{"formula": "bare Ru(0001)", "case": "band of the C-C stretch of CH bonded to two C and Ru (mixed with the bend of CH bonded to two C and Ru; the highest in wavenumber of 4 such; 2 modes per cell) at the reacting site after the step aniline → NHPh* + H* (aniline dissociates at a bond to H), 1.0 nm² cell", "xc": "r2SCAN+rVV10", "remark": "not checked against measurements; the product may have lower forms", "IIR per cell (E ⊥ surface) [km/mol]": 1.0}
{"formula": "the aqueous conversion of [Nb(SO4)(OH)3(H2O)2] (octahedral, singlet, ligand bound by 1 sulfuryl O) to [NbO(SO4)(OH)(H2O)3] (pentagonal bipyramidal, singlet, ligand bound by 2 sulfuryl O)", "case": "balanced by liquid water; ligand, in any protonation state: sulfate", "xc": "ωB97M-V/SMD//B3LYP-D4 with 12 explicit outer waters and a learned potential's vibrations", "remark": "not checked against measurements; unsure by about 10 kJ/mol", "standard Gibbs free energy change at 25 °C [kJ mol⁻¹]": 1.0}
{"formula": "substrate-free 1L 2H-WS2 with one Ti adatom", "xc": "dielectric-dependent range-separated hybrid r2SCAN", "remark": "such values missed their lab check", "(2+/1+) double donor level above the valence band [eV]": 0.47, "(2+/1+) double donor level below the conduction band [eV]": 2.46, "vacuum-referenced (+2/+1) charge transition level [eV]": -5.96}
{"formula": "the gas-phase addition MoO2(acac)2 + NH3 → MoO(acac)2(NH2)(OH)", "case": "acac: acetylacetonate", "xc": "ωB97X-D3(BJ)", "H–N distance in the product (broken bond) [angstrom]": 4.10, "Mayer bond order (MBO) of the cleaved H–N bond in the product": 0.00, "length of the newly formed Mo–N bond in the product [angstrom]": 1.94, "product Mayer bond order for the newly created Mo–N bond": 1.25, "length of the newly formed H–O bond in the product [angstrom]": 0.99, "product Mayer bond order for the newly created H–O bond": 0.90}
{"formula": "antifluorite dirhodium phosphide", "case": "at the r2SCAN equilibrium geometry", "xc": "r2SCAN + Boltzmann transport with a constant relaxation time", "remark": "this method missed its lab check on Hall coefficients for a constant mean free path", "ordinary Hall coefficient R0 in the weak-field limit at 295 K (negative for electron-like carriers) [×10⁻¹⁰ m³/C]": 1.90}
{"formula": "a-Ta2O5 with an OH site density of 4.7 sites/nm²", "case": "MoCl5 adsorbed on a full inhibitor layer of acetylacetone (enol) (bound by Hacac + OH* → C5H7O2* + H2O; 3.1 per nm²), less one molecule per cell,, 1.27 nm² supercell, gas pressure 10 Pa", "xc": "transition-state theory on optB88-vdW//r2SCAN+rVV10", "remark": "not checked against measurements; one patch of a glass that a learned potential made; the slab has a lower form; with estimated vibrations", "lg θeq for molecular adsorption at 400 °C, with no reactions considered": -1.8}
{"formula": "amorphous In-Zn-O with In:Zn = 5:1", "case": "O atom (bonded to 3 In and 1 Zn at 2.07 to 2.20 Å), defect-free, melt-quenched sample 1", "xc": "LAK on r2SCAN geometries", "remark": "such values missed their lab check; a learned potential made the glass", "nuclear quadrupole coupling constant C_Q of ¹⁷O [MHz]": 3.86}
{"formula": "amorphous Al2O3 with 7.2 F per nm²", "case": "surface Al atom (bonded to F and 3 O, and to Cl of the adsorbate; 3.5 Å below the adsorbate-free surface's top heavy atom) beside intact adsorbed TaCl5, coverage 0.90 per nm²", "xc": "HSE06 ΔSCF on r2SCAN+rVV10 geometries", "remark": "its lab check passed, but had no case like this; one small patch, and a learned potential made the glass; the surface is metastable, as it has a lower form; a bond of the surface opens", "Al 2p3/2 core-level shift with respect to the substrate line [eV]": 0.25}
{"formula": "CH2 adsorbed on bare NiAl(110)", "case": "coverage 1.08 per nm², intact", "xc": "rev-vdW-DF2", "remark": "the same calculation in r2SCAN+rVV10 missed its lab check", "adsorption energy E_ads (negative = exothermic) [eV]": -3.61}
{"formula": "isolated neutral La–Lu atom pair", "case": "lowest-lying state found, unrestricted orbitals", "xc": "scalar-relativistic r2SCAN", "expectation value of S² at a separation of 1.5 Å": 6.01, "expectation value of S² at a separation of 1.6 Å": 6.01, "expectation value of S² at a separation of 1.8 Å": 6.02, "expectation value of S² at a separation of 2 Å": 0.00, "expectation value of S² at a separation of 2.2 Å": 0.00, "expectation value of S² at a separation of 2.4 Å": 6.12}
{"formula": "wolfram (W)", "sg": "#229", "case": "free-standing (110) nanofilm (thickness 0.67 nm), 3-atomic-layer slab, ordered N adsorption on the top side at a coverage of 7 × 10¹⁴ atoms/cm², conduction along [1-1-1] at 300 K", "xc": "PBEsol on rescaled r2SCAN geometries", "remark": "not checked against measurements", "ballistic-limit G/W (chemical potential shift Δμ = -0.2 eV) [G₀/nm]": 8.31, "ballistic-limit G/W (chemical potential shift Δμ = -0.1 eV) [G₀/nm]": 8.56, "ballistic-limit G/W (chemical potential shift Δμ = +0.1 eV) [G₀/nm]": 7.20, "ballistic-limit G/W (chemical potential shift Δμ = +0.2 eV) [G₀/nm]": 7.10}
{"formula": "isolated neutral V–Cs atom pair", "case": "lowest-lying state found, unrestricted orbitals", "xc": "scalar-relativistic MP2", "remark": "less sure, as one determinant describes the pair poorly; unlike r2SCAN's", "difference between the numbers of majority- and minority-spin electrons at 2.4 Å": 4, "difference between the numbers of majority- and minority-spin electrons at 2.6 Å": 4, "difference between the numbers of majority- and minority-spin electrons at 2.8 Å": 4}
{"formula": "aqueous cleavage of the Si-Si bond of Si(OH)-Si under the dimer of a nine-atom cage cut from Si(100) and capped with H (a cluster model of silicon) by water", "case": "extra explicit H2O: 3, medium: pure water, mechanism: direct with no adduct", "xc": "r2SCAN-D4/SMD//B3LYP-D4", "remark": "this method missed its lab check", "free energy of activation ΔG_act (25 °C, max. rise from reactants or any prior minimum) [kJ mol⁻¹]": 87.9, "log10 of the pseudo-first-order Eyring rate constant per bond in s⁻¹ at 25 °C in pure water": -2.6}
{"formula": "the gas-phase ion-pair formation e⁻ + BH(NMe3) → B(NMe3)⁺ + H⁻ + e⁻", "xc": "r2SCAN-D4//ωB97X-D3(BJ)", "remark": "not checked against measurements; a ground state's spin is unsure", "0 K thermochemical limit for the reaction [eV]": 8.22}
{"formula": "gas-phase reaction Cr(CO)5(PMe3) → Cr(CO)5 + PMe3", "xc": "a collision-limit estimate on r2SCAN-D4//PBE0-D3(BJ)", "remark": "not checked against measurements", "common logarithm of an upper bound on the high-pressure-limit rate constant in s⁻¹ at 200 °C": -4.9, "common logarithm of an upper bound on the high-pressure-limit rate constant in s⁻¹ at 300 °C": -0.8, "common logarithm of an upper bound on the high-pressure-limit rate constant in s⁻¹ at 400 °C": 2.0}
{"formula": "Ge(100)-2×1 with both atoms of every dimer capped by a single H", "case": "reaction Ge-H* + InMe3 → Ge-InMe2* + CH4 (ligand exchange on a hydrogen-ended surface), slab model with a 1.28 nm² lateral cell", "xc": "ωB97M-V//r2SCAN+rVV10", "remark": "not checked against measurements", "activation energy with respect to the adsorbed reactant [eV]": 1.18, "ETS − E(separated reactants) [eV]": 0.57, "Eb,rev referenced to the adsorbed products [eV]": 2.14, "energetic span of the reaction path, desorption included (largest rise from any state to a later one) [eV]": 1.18}
{"formula": "vacuum-separated HfO2 (111) slab containing 2 cation planes and constructed from the nonpolar orthorhombic structure (space group Pbcn)", "case": "clean slab, indexed to a 4.9 × 5.7 × 5.2 Å bulk cell", "xc": "HSE06 on r2SCAN+rVV10 geometries", "remark": "not checked against measurements; the k-mesh can miss a band edge", "depth of the bulk conduction band minimum below the mean vacuum level of the two faces [eV]": 1.71}
{"formula": "IGZO (ZnInGaO4)", "sg": "#160", "case": "vacant Ga lattice site, orientationally averaged, ordered configuration, -3 charge state, without scattering by free carriers", "xc": "PBEsol (partly with r2SCAN force constants) + T-matrix and Boltzmann transport", "remark": "the same calculation in r2SCAN missed its lab check on dopants that give free carriers; the defect's scattering is probably a little low; the real, disordered material conducts heat much less well; a lower structure may have been missed; this charge state may not be the stable one", "defect concentration at which κ_latt(300 K) is 10% below its defect-free value [cm^-3]": 1.9e+19, "defect concentration at which κ_latt(300 K) is 50% below its defect-free value [cm^-3]": 3.2e+20}
{"formula": "an N dangling bond (backed by two Si) with added F near the interface of Si4O5N2 on Si(001)", "case": "4.5 Å into the amorphous Si4O5N2 from interface 2", "xc": "HSE06 hybrid DFT", "remark": "one site in one model; shallow levels aren't counted; a lower structure may be missing", "q for all EF within the Si band gap [e]": 0.00}
{"formula": "gaseous TiCp2Me2", "case": "name: bis(cyclopentadienyl)dimethyltitanium", "xc": "ωB97M-V without VV10//ωB97X-D3(BJ)", "total dipole moment [D]": 1.82}
{"formula": "isolated neutral Sc–Nb atom pair", "case": "lowest state found, E(AB) − E(A) − E(B)", "xc": "scalar-relativistic ωB97M-V", "remark": "not checked against measurements", "interaction energy ΔE_int at 2 Å [eV]": -0.936}
{"formula": "the reaction CH2CH* → CH2C* + H* on Co/Si-terminated CoSi(100)", "xc": "rev-vdW-DF2", "remark": "not checked against measurements", "surface reaction energy ΔE, each adsorbate in its own cell [eV]": 0.77}
{"formula": "Pt2Si", "sg": "I4/mmm", "case": "Si on Pt's site paired with one Pt vacancy", "xc": "DFT (PBEsol)", "remark": "the same calculation in r2SCAN missed its lab check on diffusion in compounds", "defect formation energy (effective), E_f^eff, for the on-stoichiometry crystal at 300 °C [eV]": 3.64}
{"formula": "a-SiO2 with an OH site density of 4.1 sites/nm²", "case": "reaction O-H* + Hf(NMe2)4 → O-Hf(NMe2)3* + HNMe2 (Hf(NMe2)4 = tetrakis(dimethylamido)hafnium) at a full inhibitor layer of trimethoxy(phenyl)silane (bound by SiPh(OMe)3 + H* → SiC8H11O2* + CH4O; 2.1 per nm²), 1.45 nm² supercell, gas pressure 10 Pa", "xc": "transition-state theory on rev-vdW-DF2//r2SCAN+rVV10", "remark": "not checked against measurements; one patch of a glass that a learned potential made; the slab has a lower form; the top may be a constrained point on the way into the layer; with estimated vibrations", "log10 of the net rate per site in s⁻¹ at 150 °C, ignoring competing reactions": -8.8, "log10 of the net rate per site in s⁻¹ at 250 °C, ignoring competing reactions": -8.5, "log10 of the net rate per site in s⁻¹ at 350 °C, ignoring competing reactions": -8.2}
{"formula": "vacant O site near the boundary between SiO2 and GaN(1-100)", "case": "distance to interface 2 = 3.5 Å, in a-SiO2, Si coordination number 2", "xc": "TASK", "remark": "one site in one model; the same calculation in HSE06 missed its lab check", "U_eff = E(q+1) + E(q−1) − 2E(q) at q = +1 [eV]": -1.34}
{"formula": "H/Si(110) surface, H-covered everywhere but the reaction site", "case": "reaction SiH3* → SiH* + H2(g) (elimination from an adsorbed fragment; the group's H leaves with one of its own H atoms) at two bonded surface atoms (Si-SiH3 and Si-H), slab model with a 1.25 nm² lateral cell", "xc": "ωB97M-V//r2SCAN+rVV10 with a CCSD(T) cluster correction", "remark": "not checked against measurements; the saddle covers only part of the step", "forward activation energy [eV]": 2.26, "energetic span of the reaction path, desorption included (largest rise from any state to a later one) [eV]": 2.29}
{"formula": "gas-phase ligand exchange Ru(Me-amd)2(CO)2 + BH3 → RuH(Me-amd)(CO)2 + BH2N(C(CH3)(NCH3))(CH3)", "case": "Me-amd: N,N'-dimethylacetamidinate", "xc": "PBE0-D3(BJ)//ωB97X-D3(BJ) (ωB97X-V for some structures)", "remark": "not checked against measurements", "heat of reaction ΔH at 298 K [kJ mol⁻¹]": -94.1}
{"formula": "AlCl3 adsorbed on the clean Cu(110) surface", "case": "molecularly adsorbed at 0.93 per nm²", "xc": "r2SCAN+rVV10", "remark": "this method missed its lab check; counts from the monomer, though the vapour can be largely dimers", "adsorption energy E_ads (negative = exothermic) [eV]": -2.53}
{"formula": "amorphous mixed oxide of indium, gallium and zinc in the atomic proportions 10:1:1", "case": "O atom (bonded to 3 In and 1 Zn at 1.96 to 2.18 Å), defect-free, melt-quenched sample 1", "xc": "HSE06 on r2SCAN geometries", "remark": "such values missed their lab check; a learned potential made the glass", "nuclear quadrupole coupling constant C_Q of ¹⁷O [MHz]": 1.30}
{"formula": "AlMe3 adsorbed on hydroxylated MgO(111), with 13.1 bridging OH per nm²", "case": "molecularly adsorbed at 1.09 per nm²", "xc": "RPBE-D3//r2SCAN+rVV10", "remark": "not checked against measurements; counts from the monomer, though the vapour can be largely dimers", "adsorption energy E_ads (negative = exothermic) [eV]": -1.71}
{"formula": "scandium trialuminide (Al3Sc)", "sg": "#221", "case": "free-standing (111) nanofilm (thickness 1.18 nm), 5 monolayers", "xc": "r2SCAN meta-GGA", "remark": "this method missed its lab check on elements' work functions", "Φ [eV]": 4.31}
{"formula": "rearranged form of bare C54-TiSi2(001), after adsorbing 23.0 H per nm²", "case": "periodic surface cell, 1.57 nm² in area", "xc": "r2SCAN+rVV10", "remark": "a rebuilt layer, which a real surface needn't reach", "electron work function [eV]": 4.12, "Δφ vs. the unmodified surface [eV]": -0.38}